DFT-r2SCAN gives cubic NbN (No. 225) (biaxial tension, εxx = εyy, σzz = 0, z ⊥ (100)) (remark: in r2SCAN the structure is unstable, or nearly so, even before it's strained) an initial biaxial modulus of 777 GPa.